PbFCl-type europium fluorobromide (P4/nmm)
functional: r²SCAN
density ρ: 6.46 g/cm³
energy relative to the most stable decomposition products: -60 meV atom⁻¹
E_coh: 4.75 eV/atom